crystal & space group & case & theory & remark & result \\
\hline
RhNi2Cu2Al5 & P4mm & - & r2SCAN meta-GGA & - & bulk modulus 165 GPa \\
Cd2In3MgSc6 & C2/m & - & r2SCAN+SOC & - & formation energy -0.43 eV per atom \\
Al2FeLaO6 & P4/mmm & - & SCAN & not the ground state; doubtful: it includes the strain energy of another functional's geometry & formation energy -2.78 eV per atom \\
Cd2In3MnS8 & R-3m & - & GGA-PBEsol & - & net magnetic moment 0.29 μB per atom \\
MgMn4S3Se2 & R3m & - & HSE12 & not the ground state & computed band gap 2.09 eV \\
HgMg2Te3 & Imm2 & - & GGA-PBEsol & - & bulk modulus 38 GPa \\
AuCdTi4 & Pmmn & - & AM05 & - & computed band gap 0.00 eV \\
P2TaTi3 & I4mm & - & r2SCAN meta-GGA & - & bulk modulus 181 GPa \\
2H-ScCuO2 & P63/mmc & +1.5% shear strain between [11-20] and [1-100] & GGA-PBEsol & - & energy relative to the unstrained cell 0.645 meV/atom; shear stress 1.098 GPa \\
Se5V & Cmcm & NM calculation & r2SCAN-L & doubtful: it includes the strain energy of another functional's geometry & energy relative to the ferromagnetic start 320.8 meV per V atom \\
AgAuLa2O4 & P-1 & uniaxial strain ∥ [010]: +1% & DD-r2SCANH & - & computed smallest direct gap 3.400 eV \\
Co2Pt & Fd-3m & ++−− spin pattern & GGA-PBEsol & doubtful & energy relative to the parallel start 225.2 meV per Co atom \\
AuMg2Zr & I4/mmm & - & PET-OMat-S (machine-learned potential) & - & shear modulus (Hill average) 30.24 GPa; Young's modulus (Hill average) 80.25 GPa; elastic constant C11 150.1 GPa; elastic constant C12 29.97 GPa; elastic constant C13 61.63 GPa; elastic constant C33 93.55 GPa \\
Mn3Se4 & P63/m & - & SCAN+rVV10 & doubtful: it includes the strain energy of another functional's geometry & formation energy -0.51 eV per atom \\
Al4As3InP2 & I-4m2 & - & GGA-PBEsol & without LO-TO splitting & highest zone-center phonon frequency 433 cm⁻¹ \\
Ag2HgS2Se2Sn & Amm2 & - & r2SCAN meta-GGA & doubtful & extinction coefficient at 589 nm 0.818 \\
AgAuGa2Se4 & Aem2 & - & PET-MAD-S 1.6 (machine-learned potential) & - & formation energy -0.42 eV per atom \\
cubic O3PbV & Pm-3m & same cell size and shape as BaVO3 & PBEsol+DMFT & - & largest lasting moment of a d shell in the paramagnet 0.497 μB; largest instantaneous moment of a d shell 1.594 μB; mass enhancement of the quasiparticles 1.734 \\
Zr4N & Pm-3m & - & r2SCAN meta-GGA & - & lattice constant a 4.563 Å; density 6.621 g/cm³; mean distance to the nearest neighbour 2.471 Å \\
Y4Co2Sn5 & C2/m & - & SOGGA11 & - & density of states within about 0.4 eV of the Fermi level 0.657 states/eV per atom \\
BrClSr & Cmmm & - & r2SCAN meta-GGA & - & hole mass (harmonic mean over directions) 2.702 m_e \\
Ge2SiSn2 & R3m & under biaxial strain of +2.4% in the (0001) plane & revTPSS & - & computed band gap 0.00 eV \\
Br2Cl2Li2Mg & Cmmm & - & SevenNet-0+D3(BJ) (machine-learned potential) & without LO-TO splitting & highest zone-center phonon frequency 335 cm⁻¹ \\
O3TiV & R3c & - & vdW-DF2 & - & volume 10.9 Å³ per atom \\
AlFe2Si & Fm-3m & - & PBEsol+DMFT & - & largest lasting moment of a d shell in the paramagnet 0.208 μB; largest instantaneous moment of a d shell 1.589 μB; mass enhancement of the quasiparticles 1.360 \\
Cu2LuMg & Fm-3m & - & r2SCAN meta-GGA & - & bulk modulus 81 GPa \\
Rh7Ni2 & P-31m & - & HSE06 hybrid DFT & - & computed band gap 0.00 eV \\
rhodochrosite (CMnO3) & R-3c & uniaxial ε_[0001] = +2%, ε⊥ = 0 & MACE-MPA-0 (machine-learned potential) & - & energy relative to the unstrained cell 1.745 meV/atom; uniaxial stress, positive in tension 2.486 GPa \\
C7H6FN3O4S2 & P1 & - & HSE06+BSE & - & binding energy of the lowest direct exciton 1.644 eV; energy of the lowest bright exciton 3.042 eV; refractive index at 589 nm with excitons 1.899 \\
F6Mn2Pb & P-31m & AFM, alternating (0001) planes & r2SCAN meta-GGA & - & density 5.149 g/cm³; mean distance to the nearest neighbour 2.154 Å \\
Au5SiZn4 & P4/mmm & - & r2SCAN meta-GGA & - & formation energy -0.08 eV per atom \\
Pb2SeTe3Zn2 & P-4m2 & pressurized to 1.5 GPa & HSE06 hybrid DFT & - & onset of strong absorption (10 per μm) 1.787 eV; reflectance at 589 nm 33.95 %; refractive index at 589 nm 3.712; extinction coefficient at 589 nm 0.524; refractive index at 193 nm 1.337; extinction coefficient at 193 nm 2.043 \\